DFT results

6H-CSi, started as P63mc
functional: PBE+D3
computed minimum direct energy gap: 3.147 eV
measured: CSi (3C, F-43m): smallest direct gap 6.0 eV (298 K)